DFT results

1. SrYAg2 (space group P4/mmm), on the lattice of SrCaAg2: HSEsol Fermi velocity averaged over the Fermi surface 5.317 10⁵ m/s
2. orthorhombic BHf2Ni2Rh3Ti (space group Amm2, no. 38): GGA-PBEsol ΔH_f -0.77 eV atom⁻¹